First-principles data

We ran r2SCAN on monoclinic Cs4Hg3Zn3Ge2Se12 (space group C2/c, No. 15) and found that its enthalpy of formation is -0.8 eV per atom.
When cubic NaPa3O8 (space group Pm-3m, No. 221) is calculated with HSE06, the enthalpy of formation is -3.6 eV per atom.
When rhombohedral ZrNb3O6 (space group R-3, No. 148) is calculated with r2SCAN, the enthalpy of formation is -2.9 eV per atom.
We ran r2SCAN on trigonal Hf2CI2 (space group P-3m1, No. 164) and found that its enthalpy of formation is -0.9 eV per atom.
We ran HSE06+D3 on tetragonal Al2SiTe (space group I-42d, No. 122) and found that its enthalpy of formation is -0.1 eV per atom.
When tetragonal RuBe3 (space group I4/mmm, No. 139) is calculated with r2SCAN, the enthalpy of formation is -0.4 eV per atom.
When BiInWO6 (space group Pna21) is calculated with r2SCAN, the enthalpy of formation is -1.9 eV per atom.
We ran r2SCAN+U on hexagonal CdZnMo3O8 (space group P63mc, No. 186) and found that its enthalpy of formation is -1.8 eV per atom.
When monoclinic SiO2 (space group C2/m, No. 12) is calculated with r2SCAN, the enthalpy of formation is -2.7 eV per atom. Experiment gives SiO2 (alpha quartz, P3121) a formation enthalpy of -910.94 kJ/mol.
We ran r2SCAN+rVV10 on orthorhombic BeSiS3 (space group C222, No. 21) and found that its enthalpy of formation is -0.9 eV per atom.
When cubic Cu3AuO2 (space group I4132, No. 214) is calculated with r2SCAN+U, the enthalpy of formation is -0.4 eV per atom.
We ran r2SCAN on orthorhombic BaRe2O6 (space group Pbam, No. 55) and found that its enthalpy of formation is -2.1 eV per atom.